- Y$_5$Ir$_2$Ag (I4/mcm), 193Ir Mössbauer spectroscopy: DFT-r2SCAN quadrupole splitting (QS) at the Ir site -2.12 mm/s, V$_{zz}$ at the Ir nucleus -13.2 ×10²¹ V/m², Ir-site field-gradient asymmetry parameter 0.51
- Li3AuO3 (P42/mnm), 197Au Mössbauer spectrum: DFT-r2SCAN quadrupole splitting (QS) at the Au site 1.35 mm/s, V$_{zz}$ at the Au nucleus 12.2 ×10²¹ V/m², Au-site field-gradient asymmetry parameter 0.55
- Ti$_2$AuAl (P4/mmm), 197Au Mössbauer spectroscopy: DFT-r2SCAN quadrupole splitting (QS) at the Au site -2.91 mm/s, V$_{zz}$ at the Au nucleus -27.4 ×10²¹ V/m², Au-site field-gradient asymmetry parameter 0.00
- YIrSbO (P4/nmm), 193Ir Mössbauer spectroscopy: DFT-r2SCAN quadrupole splitting (QS) at the Ir site 1.89 mm/s, V$_{zz}$ at the Ir nucleus 12.2 ×10²¹ V/m², Ir-site field-gradient asymmetry parameter 0.00
- Ti2MnIr2AuAl2 (P-4m2), 197Au Mössbauer spectrum: DFT-r2SCAN quadrupole splitting (QS) at the Au site 0.45 mm/s, V$_{zz}$ at the Au nucleus 4.26 ×10²¹ V/m², Au-site field-gradient asymmetry parameter 0.00
- SrRhIrSn$_2$ (P4/nmm), 193Ir Mössbauer spectroscopy: DFT-r2SCAN quadrupole splitting (QS) at the Ir site 0.89 mm/s, V$_{zz}$ at the Ir nucleus 5.77 ×10²¹ V/m², Ir-site field-gradient asymmetry parameter 0.00
- BaIrIn$_6$ (P4/mmm), 193Ir Mössbauer spectroscopy: DFT-r2SCAN quadrupole splitting (QS) at the Ir site 0.08 mm/s
- BaRuIrO$_6$ (P312), 193Ir Mössbauer spectroscopy: DFT-r2SCAN quadrupole splitting (QS) at the Ir site -3.58 mm/s, V$_{zz}$ at the Ir nucleus -23.2 ×10²¹ V/m², Ir-site field-gradient asymmetry parameter 0.00
- LaMg$_2$Ir$_2$ (I4/mmm), 193Ir Mössbauer spectroscopy: DFT-r2SCAN quadrupole splitting (QS) at the Ir site -1.03 mm/s, V$_{zz}$ at the Ir nucleus -6.66 ×10²¹ V/m², Ir-site field-gradient asymmetry parameter 0.00
- PdAu$_2$Ga$_6$ (Immm), 197Au Mössbauer spectroscopy: DFT-r2SCAN quadrupole splitting (QS) at the Au site 0.12 mm/s, V$_{zz}$ at the Au nucleus 1.04 ×10²¹ V/m², Au-site field-gradient asymmetry parameter 0.75
- La$_2$AgAuGe$_2$ (P3m1), 197Au Mössbauer spectroscopy: DFT-r2SCAN quadrupole splitting (QS) at the Au site 4.48 mm/s, V$_{zz}$ at the Au nucleus 42.2 ×10²¹ V/m², Au-site field-gradient asymmetry parameter 0.00
- AuGe(PO4)2 (C2/m), 197Au Mössbauer spectrum: DFT-r2SCAN quadrupole splitting (QS) at the Au site 1.51 mm/s, V$_{zz}$ at the Au nucleus 14.2 ×10²¹ V/m², Au-site field-gradient asymmetry parameter 0.19
- IrSi4P4 (P1), 193Ir Mössbauer spectrum: DFT-r2SCAN quadrupole splitting (QS) at the Ir site -0.78 mm/s, V$_{zz}$ at the Ir nucleus -4.73 ×10²¹ V/m², Ir-site field-gradient asymmetry parameter 0.66
- La$_6$CoIrAu$_2$ (P2$_1$/c), 197Au Mössbauer spectroscopy: DFT-r2SCAN quadrupole splitting (QS) at the Au site -1.28 mm/s, V$_{zz}$ at the Au nucleus -11.1 ×10²¹ V/m², Au-site field-gradient asymmetry parameter 0.74
- Ir$_2$CrAl (P4/mmm), 193Ir Mössbauer spectroscopy: DFT-r2SCAN quadrupole splitting (QS) at the Ir site 2.79 mm/s, V$_{zz}$ at the Ir nucleus 18.1 ×10²¹ V/m², Ir-site field-gradient asymmetry parameter 0.00
- AuSn$_3$As (C2/m), 197Au Mössbauer spectroscopy: r2SCAN+rVV10 quadrupole splitting (QS) at the Au site -1.27 mm/s, V$_{zz}$ at the Au nucleus -11.6 ×10²¹ V/m², Au-site field-gradient asymmetry parameter 0.42